Calculated properties

LiGaTe2 (space group Pna21, no. 33) | r2SCAN+rVV10 | shear modulus of elasticity: 14 GPa | elastic modulus: 37 GPa
Li6LaAs3 (space group R-3m), (10-17) surface | DFT-r2SCAN | surface energy: 0.69 J m⁻²
Ca5In6Al9 (space group R-3m) | DFT-r2SCAN | bulk modulus K: 46 GPa
InAl3Sb4 (space group P-43m, no. 215) | strained cells' levels (r2SCAN, without spin-orbit coupling) | electron deformation potential: 0.8 eV
Nb3Sb2Te5 (space group I-43m, no. 217) | r2SCAN+rVV10 | density: 8.06 g cm⁻³ | decomposition energy (negative if stable): -22 meV/atom | cohesive energy: 4.34 eV atom⁻¹
Mg2HfB6 (space group P6/mmm, no. 191) | r2SCAN+rVV10 | V/N: 9.7 A^3/atom
NiMn(CO3)2 (space group R-3, no. 148) | r2SCAN+U | total magnetic moment per atom: 0.30 Bohr magnetons per atom
ErScZr2Ru4 (space group P4/mmm, no. 123) | DFT-r2SCAN | enthalpy of formation: -0.65 eV atom⁻¹
Ni2ThSe4 (space group I41/a) | DFT-r2SCAN | enthalpy of formation: -0.97 eV atom⁻¹
W2S7 (space group P3m1, no. 156) | r2SCAN with independent particles and HSE06's gap, at long wavelengths | long-wavelength birefringence in the independent-particle approximation: 0.606 | independent-particle refractive index in the long-wavelength limit: 3.03
CuBeF4 (space group P21/c, no. 14) | r2SCAN+U+rVV10 | density: 3.71 g cm⁻³
XeF2 (space group I4/mmm) | the Bethe-Salpeter equation for an X-ray absorption spectrum (on r2SCAN's bands) | σ_abs at the first F K-edge XAS peak (BSE): 2.64 Mb
BaNbF7 (space group P21/m) | r2SCAN+rVV10 | density: 4.74 g cm⁻³ | decomposition energy (negative if stable): 18 meV/atom | cohesive energy: 5.47 eV atom⁻¹
ZrNb5C5(010) surface (space group C2/m, no. 12) | DFT-r2SCAN | work function Φ: 3.59 eV
Ta5Nb3O12(01-12) surface (space group P321, no. 150) | DFT-r2SCAN | surface energy: 1.45 J m⁻²
Si3C (space group P-4m2, no. 115) | DFT-r2SCAN | attenuation length at a wavelength of 30.4 nm from time-dependent DFT: 105.9 nm | attenuation length at a wavelength of 58.4 nm from time-dependent DFT: 31.9 nm | 30.4 nm reflectivity calculated with time-dependent DFT: 0.35 % | 58.4 nm reflectivity calculated with time-dependent DFT: 11.9 %
TiGeCl6(01-12) surface (space group R3, no. 146) | r2SCAN+rVV10 | surface energy: 0.20 J m⁻²
Ti2PN (space group P63/mmc) | DFT-r2SCAN | enthalpy of formation: -1.57 eV atom⁻¹
TiOsP (space group P-62m, no. 189) | r2SCAN+rVV10 | bulk modulus K: 262 GPa
In2SnMoS2 (space group R-3m) | r2SCAN+rVV10 | enthalpy of formation: -0.46 eV atom⁻¹
Ge3P4(001) surface (space group I-42m, no. 121) | DFT-r2SCAN | ionization energy: 5.33 eV
HgCd2ZnSb4 (space group I212121) | r2SCAN's bands fitted to HSE06's (with spin-orbit coupling) | HSE06+SOC band gap of the bands used: 1.19 eV
Be7GeN6(311) surface (space group C222, no. 21) | DFT-r2SCAN (remark: may be polar) | surface energy: 2.04 J m⁻²
NiV2O6 (space group P21/c, no. 14) | HSE06, on the structure from r2SCAN+U | electronic part of the relative permittivity (ε_el): 5.91